{"compound": "α-aluminum(III) oxide", "space_group": "R-3c", "system": "under 9 GPa", "method": "GGA-PBEsol", "a-axis lattice constant [Å]": 4.722, "cell length c [Å]": 12.86, "crystallographic density D_x [g/cc]": 4.092, "nearest-neighbor distance averaged over all atoms [Å]": 1.840, "shortest center-to-vertex distance in the O coordination polyhedron [Å]": 1.840, "largest O–ligand distance in the first coordination shell [Å]": 1.952, "observed": "Al2O3 (R-3c) at ambient pressure: density 3.98 g/cm³ (ceramic, sintered); Al2O3 (sapphire, R-3c) at ambient pressure: a = 4.76, c = 12.99 Å"}
{"compound": "Bi₂SbAsSe₃Te₃", "system": "2D slab", "method": "GGA-PBEsol", "a-axis lattice constant [Å]": 4.105, "lattice constant b [Å]": 7.133, "nearest-neighbor distance averaged over all atoms [Å]": 2.816, "out-of-plane distance between the outermost atoms [Å]": 7.298}
{"compound": "rhombohedral GeSi₄C₄Sn", "space_group": "R3m", "system": "+0.8% equibiaxial strain in (0001)", "method": "GGA-PBE", "a-axis lattice constant [Å]": 3.323, "cell length c [Å]": 42.40, "crystallographic density D_x [g/cc]": 4.323, "nearest-neighbor distance averaged over all atoms [Å]": 1.972, "shortest center-to-vertex distance in the Si coordination polyhedron [Å]": 1.849, "largest Si–ligand distance in the first coordination shell [Å]": 2.007}
{"compound": "monoclinic TiTa₅Ir₆", "space_group": "P2/m", "system": "under 12 GPa", "method": "r²SCAN", "a-axis lattice constant [Å]": 5.492, "lattice constant b [Å]": 4.066, "cell length c [Å]": 8.425, "crystallographic density D_x [g/cc]": 19.18, "nearest-neighbor distance averaged over all atoms [Å]": 2.656, "average distance from the Ir site to its first coordination shell [Å]": 2.841}
{"compound": "rhombohedral KNaI₂", "space_group": "R-3m", "system": "+1.5% equibiaxial strain in (0001)", "method": "GGA-PBEsol", "a-axis lattice constant [Å]": 4.784, "cell length c [Å]": 23.04, "crystallographic density D_x [g/cc]": 3.446, "nearest-neighbor distance averaged over all atoms [Å]": 3.314, "shortest center-to-vertex distance in the Na coordination polyhedron [Å]": 3.261, "largest Na–ligand distance in the first coordination shell [Å]": 3.261}
{"compound": "FeZrO3", "space_group": "R-3", "method": "PBE+U", "a-axis lattice constant [Å]": 5.460, "cell length c [Å]": 14.23}
{"compound": "trigonal ScInAlN₃", "space_group": "P3m1", "system": "+2% equibiaxial strain in (0001)", "method": "GGA-PBEsol", "a-axis lattice constant [Å]": 3.184, "cell length c [Å]": 7.543, "crystallographic density D_x [g/cc]": 5.735, "nearest-neighbor distance averaged over all atoms [Å]": 2.195, "shortest center-to-vertex distance in the Sc coordination polyhedron [Å]": 2.227, "largest Sc–ligand distance in the first coordination shell [Å]": 2.237}
{"compound": "tetragonal Zr₃Nb₂C₅", "space_group": "I4/mmm", "system": "under 10 GPa", "method": "GGA-PBE", "a-axis lattice constant [Å]": 3.227, "cell length c [Å]": 22.73, "crystallographic density D_x [g/cc]": 7.288, "nearest-neighbor distance averaged over all atoms [Å]": 2.245, "shortest center-to-vertex distance in the C coordination polyhedron [Å]": 2.217, "largest C–ligand distance in the first coordination shell [Å]": 2.353}